{"formula": "Ag4Cu", "sg": "C2/c", "xc": "PET-MAD-S 1.6 (machine-learned potential)", "E_form [eV atom⁻¹]": 0.07}